First-principles data

At the optB88-vdW level, tetragonal LaC$_{2}$ (remark: doubtful: it includes the strain energy of another functional's geometry) shows a formation enthalpy of -0.29 eV/atom. Measurements on it find a formation enthalpy of -17 kcal/mol (298 K).
According to PBEsol, a (101) film of Th2Cu (about 9 Å thick, with Zn for the outermost Cu) has a D(E) averaged from about 0.2 eV below to about 0.2 eV above E$_{F}$ of 1.349 states/eV per atom.